Computed values

V8InCa7O16 (C2); HSE06; calculated E_g 1.9 eV
LiMoS2 (P-1); DD-r2SCANH with spin-orbit coupling; calculated E_g 1.6 eV